DFT results

Compound  Symmetry  Case  Theory  Remark  Result
alpha-quartz silica  No. 154  pair made of a substitutional hafnium impurity at the silicon site and a substitutional sulfur impurity at the oxygen site, charge 0, atom: S with 1 Si at 2.05 Å and 1 Hf at 2.37 Å, part of the defect  HSE06 ΔSCF on r2SCAN geometries  such values missed their lab check, which had only other elements  S 2p core-level shift with respect to S_O in the 0 charge state -0.49 eV
gallium arsenide  -  pair made of a substitutional beryllium impurity at the gallium site and a substitutional sulfur impurity at the arsenic site, charge 0, atom: S with 1 Be at 2.29 Å and 3 Ga at 2.47 Å, part of the defect  PBEsol ΔSCF on r2SCAN geometries  such values missed their lab check, which had only other elements; one k-point can split like atoms by about 0.3 eV  S 2p core-level shift with respect to S_As in the +1 charge state -0.26 eV
zinc-blende GaP  F-43m  S on P's site next to interstitial H, charge 0, atom: S with 3 Ga at 2.37 Å, part of the defect  PBEsol ΔSCF on r2SCAN geometries  such values missed their lab check, which had only other elements; one k-point can split like atoms by about 0.3 eV  S 2p core-level shift with respect to S_P in the +1 charge state -0.75 eV
monoclinic hafnia  -  pair made of a substitutional barium impurity at the hafnium site and a substitutional sulfur impurity at the oxygen site, charge 0, on the O site with 3 Hf at 2.04 to 2.14 Å, atom: S with 1 O at 1.68 Å, 5 Hf at 2.42 to 3.24 Å and 1 Ba at 2.74 Å, part of the defect  HSE06 ΔSCF on r2SCAN geometries  such values missed their lab check, which had only other elements  S 2p core-level shift with respect to S_O in the 0 charge state 2.91 eV
cubic diamond (carbon)  -  sulfur–vacancy pair, charge -2, atom: S with 6 C at 2.00 Å, part of the defect  HSE06 ΔSCF on r2SCAN geometries  such values missed their lab check, which had only other elements; one k-point can split like atoms by about 0.3 eV  S 2p core-level shift with respect to S_C in the +2 charge state -7.95 eV
4H-SiC  P63mc  As on Si's site next to S on C's site, 4H polytype, charge +1, on the Si site with 4 C at 1.89 to 1.90 Å and the C site with 4 Si at 1.88 to 1.90 Å, atom: S with 3 Si at 2.14 Å and 1 As at 2.67 Å, part of the defect  r2SCAN ΔSCF  such values missed their lab check, which had only other elements  S 2p core-level shift with respect to S_C in the +2 charge state -1.24 eV; S 2p initial-state CLS vs. S_C (q = +2) -1.27 eV; S 2p XPS shift due to final-state effects (referenced to sulfur substituting for carbon in the +2 charge state) 0.03 eV
amorphous Al2O3 film on a monolayer of MoS2  -  S atom (bonded to 3 Mo at 2.36 to 2.37 Å; 3.2 Å from the defect's centre; 1.5 Å into the monolayer MoS2 from the other interface) at an S vacancy (charge -1; spin moment 1 μB; 1.6 Å into the monolayer MoS2 from the interface) in a stack  PBEsol ΔSCF on HSE06+D3(BJ) geometries  atoms' shifts narrowly missed their lab check; one small model of the interface; the mean of any spin-split line  ΔBE (S 2p, same atom, with defect minus without) -0.55 eV